First-principles data

| Formula | Symmetry | Functional | Remark | Largest spin moment on one atom [μB] |
|---|---|---|---|---|
| lanthanum indium iron oxide La2InFeO6 | R-3 | LDA+U | not the ground state | 4.238 |
| zirconium vanadium iodide ZrVI6 | P-31m | r2SCAN+D3(BJ) | not the ground state | 2.646 |
| VSnS3Se | P3m1 | HSE06+D3(BJ) | - | 1.650 |
| vanadium lead iodide VPb2I6 | C2/m | r2SCAN+rVV10 | - | 2.810 |